First-principles data

Within harmonic transition-state theory on r2SCAN+rVV10//rev-vdW-DF2, the reaction CoH* → Co* + H* on Co/Si-terminated CoSi(100) (remark: the same calculation in rev-vdW-DF2 missed its lab check on barriers; the energy of spin polarization is rev-vdW-DF2's; the slab's lower magnetic state isn't used) is found to have a log10 of the forward rate constant in s⁻¹ at 200 °C of 7.8, a log10 of the forward rate constant in s⁻¹ at 300 °C of 8.8 and a log10 of the forward rate constant in s⁻¹ at 400 °C of 9.5. The Ti_Cu-C_i pair in copper in No. 225 (108-site supercell, pair separation 4.08 Å, 1 common host neighbor, C coordinated by 6 Cu) was studied in RPBE on rescaled r2SCAN geometries (remark: not checked against measurements), where its pair binding energy (positive when binding is favorable) equals 0.009 eV. The H-As pair (H_i–As_Si) in alpha-quartz silicon(IV) oxide (spin magnetic moments of 1 and 0 μB in charge states +1 and 0, respectively, metastable in charge state +1) was studied in HSE (remark: it has rearranged away from the named sites; one charge is never the lowest (negative U)), where its configuration-coordinate difference ΔQ between the q = +1 and q = 0 equilibrium geometries equals 3.55 amu^½ Å and its maximum atomic displacement between charge states +1 and 0 equals 0.58 Å. Within r2SCAN with HSE06 band edges, Si on O's site in bixbyite In2O3 in Ia-3 (remark: an unsure finite-size correction; the host's gap may be too narrow; the carriers probably lie mostly on the host's atoms) is found to have a trap level Et − Ev (+4/+6) of 1.75 eV and a trap depth Ec − Et (+4/+6) of 0.86 eV. Within RPBE//rev-vdW-DF2, adsorbed layer of Al atoms on Rh(111) (slab area 1.01 × 10⁻¹⁴ cm² per cell) (remark: not checked against measurements; lies above a mixture of thinner and denser layers in rev-vdW-DF2) is found to have an average formation energy per adsorbate with respect to solid Al, 4.0 adsorbates/nm² of -0.91 eV and an average formation energy per adsorbate with respect to solid Al, 6.0 adsorbates/nm² of -0.99 eV. Within PBEsol on r2SCAN geometries, C solute atom at an Si lattice site, coherent TB on (111), in carborundum in No. 216 (twinned by rotation, not reflection, net charge 0) (remark: not checked against measurements) is found to have an E_seg at the site nearest the fault plane, negative for binding of 0.031 eV and a ΔE_seg (most favorable site near the fault, negative = segregation favored) of -0.026 eV. an O vacancy with added F near the interface of Si4O5N2 on Si(001) (0.3 Å into the amorphous Si4O5N2 from interface 1) was studied in HISS (remark: one site in one model; shallow levels aren't counted; its depth differs with its charge), where its thermodynamically stable charge state with the Fermi level at the Si valence band maximum equals 1 e and its stable charge state at the Si CBM equals -1 e. Pd vacancy in Pd2Si in P-62m (site of multiplicity 3 and symmetry m2m, lowest such form found) was studied in PBEsol + dilute-defect thermodynamics (remark: the same calculation in r2SCAN missed its lab check on diffusion in compounds; the crystal distorts easily, so it may depend on the cell), where its Arrhenius formation energy at 300 °C at exact stoichiometry equals 1.11 eV, its apparent defect formation energy at 300 °C, 0.2 at.% excess Pd equals 1.70 eV and its apparent defect formation energy at 300 °C, 0.2 at.% excess Si equals 0.71 eV. The reaction O-H* + Ru(chd)(CO)3 → O-Ru(CO)3(chd·H)* (Ru(chd)(CO)3 = tricarbonyl(1,3-cyclohexadiene)ruthenium) on TiN(111) surface with a full O monolayer at bulk-continuation N sites, one in three O present as O-H (0.93 nm² of surface per supercell) was studied in optB88-vdW//r2SCAN+rVV10 (remark: r2SCAN+rVV10 missed its lab check on barriers), where its surface reaction barrier starting from the adsorbed state equals 2.12 eV and its transition-state energy referenced to the reactants at infinite separation equals 1.16 eV. Within r2SCAN + Boltzmann transport with a constant mean free path, CaPtGa intermetallic in No. 62 (r²SCAN meta-GGA geometry, axes labelled c, a, b from longest to shortest) (remark: this method missed its lab check; the mean Hall coefficient's sign depends on the scattering that is assumed; the bands' parts of the mean Hall coefficient nearly cancel, so unequal scattering could change even its sign; so anisotropic that a polycrystal's value can lie far from the mean) is found to have a low-field ordinary Hall constant at 295 K for a field applied along the a direction (positive if hole-like) of 1.31 ×10⁻¹⁰ m³/C, a weak-field ordinary Hall coefficient at 295 K with the magnetic field along the b axis of -2.57 ×10⁻¹⁰ m³/C, a low-field ordinary RH (295 K, H ∥ c) of 0.831 ×10⁻¹⁰ m³/C and an ordinary Hall coefficient R0 in the weak-field limit at 295 K, averaged over directions (negative for electron-like carriers) of -0.145 ×10⁻¹⁰ m³/C. Si on the Ni site at the Σ3 (111)[1-10] symmetric tilt grain boundary of CsCl-type NiAl (solute coverage 1.76 atoms/nm²) was studied in LAK + Landauer transport (remark: the same calculation in r2SCAN missed its lab check on pure metals' clean boundaries; may not be converged), where its ΔRA relative to the clean boundary equals 0.142 fΩ m², its areal resistance equals 0.859 fΩ m², its 1 − T̄ (T̄ = mean electron transmission probability) equals 48.1 % and its area-normalised Landauer conductance, G/A equals 0.5600 ×10¹⁵ S/m². the gas-phase ion-pair formation e⁻ + FeCp(SiH3)(CO)2 → FeCp(CO)2⁺ + SiH3⁻ + e⁻ was studied in r2SCAN-D4//ωB97X-D3(BJ) (remark: not checked against measurements; the double hybrid and the other functionals disagree), where its 0 K thermochemical limit for the reaction equals 8.65 eV. Within HSE06 on r2SCAN geometries, an O atom (bonded to 1 In, 1 Ga and 1 Zn; 3.67 Å from the defect) at interstitial H (charge -1; as H on metal; nearest metals Zn at 1.7 Å, In at 1.9 Å, Zn at 2.9 Å, In at 2.9 Å and In at 3.4 Å) in amorphous InGaZnO4 of low density (5.53 g/cm³) (remark: such values missed their lab check; a learned potential made the glass; usually not the lowest form at this charge) is found to have a ¹⁷O QCC (C_Q) of 4.20 MHz. the reaction Mo(N(CH3)2)* → Mo* + N(CH3)2* on Mo(110) precovered with 10.7 O per nm² (slab area 1.12 × 10⁻¹⁴ cm² per cell) was studied in RPBE//rev-vdW-DF2 (remark: the layer has a lower arrangement that the search missed; the barrier may be too high, as the path starts above the reactants' lowest state; the layer rearranges into a higher form than its reference, and a lower one may exist), where its reverse activation barrier from the separately adsorbed products equals 1.40 eV and its TS energy shift, covered minus clean surface, gas-referenced equals 1.76 eV. Within r2SCAN+rVV10, the band of the skeletal bend at Mo bonded to Cl and four O (mixed with the skeletal bend at Hf bonded to seven O; one mode per cell) at the reacting site after the step MoO2Cl2 → MoO2Cl* + Cl* on bare monoclinic HfO2(-111) (1.3 nm² cell) (remark: the product may have lower forms) is found to have a contrib. of named motion to band of 41 %. Within r2SCAN+rVV10, the reaction N-MoCl4* + N2H4 → N-MoCl3(NHNH2)* + HCl (co-reactant's ligand exchange; following N-H* + MoCl5 → N-MoCl4* + HCl; the grafted Mo is bonded to one N of the surface; one surface proton has also moved) on β-Si3N4(0001) terminated with 6.0 NH2 and 6.0 NH groups per nm² (slab model with a 1.50 nm² lateral cell) (remark: this method missed its lab check on barriers; a lower path may exist; the saddle may be that of another motion) is found to have a barrier height referenced to the adsorbed state of 1.20 eV, an apparent barrier referenced to separated reactants of 0.16 eV, a reverse barrier from an intermediate of 0.72 eV and an overall barrier height, largest energy difference between any state and a later, higher one, counting desorption of 1.59 eV.